Calculated properties

## Al2AsSb (space group R3m)
CHGNet 0.3.0 (machine-learned potential) results
remark: without LO-TO splitting
highest Γ-point phonon frequency: 265 cm⁻¹

## cubic LaNaO₆SrTe (space group F4̄3m)
SevenNet-0 (machine-learned potential) results
volume: 13.7 Å3/atom